Calculated properties

Crystal, Space group, Case, Theory, Remark, Result
a single Ag adatom at an A step (with a square microfacet) of Pd(111), -, -, transition-state theory on r2SCAN+rVV10 with PBEsol's prefactor, "this method missed its lab check on barriers; the slab's magnetism may be an artefact; the prefactor is assumed, and may be tenfold off", "kex,down per path (T = 25 °C) 36 s⁻¹; kex,down per path (T = 100 °C) 4900 s⁻¹; kex,down per path (T = 250 °C) 1.3e+06 s⁻¹; kex,down per path (T = 400 °C) 2.9e+07 s⁻¹"
BN, "F-43m, cubic", "Cr-for-B substitution (Cr(B)), charge 0, spin 3/2, about C2v symmetry, nucleus: B with 4 N at 1.53 to 1.59 Å, 2.55 Å from the atom with the most spin, mean of 4 alike", PBEsol on HSE06 geometries, -, isotropic hyperfine parameter a for ¹¹B 4.41 MHz; dipolar hyperfine coupling T of ¹¹B (A∥ = a_iso + 2T) 1.42 MHz; ¹¹B nuclear quadrupole coupling eQV_zz/h 0.32 MHz; spin density integrated over the atom's Voronoi cell 0.013 electrons
Be diffusion along the Rh(111)/O-terminated α-quartz SiO2(0001) coincidence interface, -, "commensurate 13:4 interface supercell, rotated 13.9°, SiO2 strained -1.5%/-1.5%", r²SCAN, this method missed its lab check; an idealized interface, "ΔE_seg (reference: most stable solute site in bulk Rh, negative = segregation favored) -3.31 eV"
wurtzite AlN, -, "Ca-for-Al substitution paired with a Hf-for-Al substitution (Ca(Al)–Hf(Al)), charge +1, spin 1/2, about C1 symmetry, nucleus: Ca with 5 N at 2.16 to 2.76 Å, part of the defect, 2.19 Å from the atom with the most spin", PBEsol on HSE06 geometries, "the sign means little, as η is near 1", quadrupole coupling constant e²qQ/h of ⁴³Ca 2.75 MHz
bare Au(111), -, "ordered monolayer of the sulfonic acid C10H5F17O3S (R-SO3H → RSO3* + ½ H2, R = 1H,1H,2H,2H-perfluorodecyl), 3.43 molecules per nm², 1 per cell", optB88-vdW on rev-vdW-DF2 geometries, not checked against measurements; without the herringbone reconstruction, grafting energy per molecule from the vapour onto the ungrafted surface (favourable when negative) -1.44 eV
orthorhombic Ta3N5, -, "Pd-for-Ta substitution (Pd(Ta)), 4c Wyckoff site, 6 N neighbors, mean distance 2.08 Å", r²SCAN, -, Bader charge on Pd for defect charge state q = +3 0.77 e; Bader charge on Pd for defect charge state q = -1 1.17 e; Bader charge on Pd for defect charge state q = -2 1.04 e; Bader charge on Pd for defect charge state q = -3 0.83 e; Bader charge on Pd for defect charge state q = -5 0.19 e
β-Si3N4(0001) with 6.0 NH2 and 6.0 NH per nm², -, "reaction N-H* + N-Sn(NMe2)3* → (N)2Sn(NMe2)2* + HNMe2 (later ligand exchange; following N-H* + Sn(NMe2)4 → N-Sn(NMe2)3* + HNMe2; the grafted Sn is bonded to one NH of the surface), 1.50 nm² cell", r2SCAN+rVV10, may be largely strain, "ZPE correction to the reaction energy, to the separated products -0.02 eV"
amorphous InGaO_x (In/Ga = 1/1), -, "Ga atom (with a share of the trapped electrons; neighbours O at 1.91, 1.92, 2.04 and 2.08 Å; nearest metal Ga at 3.00 Å; 1.52 Å from the defect) at an O vacancy (charge 0; the missing O was bonded to 3 In and 1 Ga; nearest metals Ga at 1.5 Å, In at 2.0 Å, In at 2.4 Å, In at 2.5 Å and Ga at 3.5 Å)", HSE06 ΔSCF on r2SCAN geometries, not checked against measurements; a learned potential made the glass, Ga 2p BE shift vs. mean Ga BE of the defect-free film -0.59 eV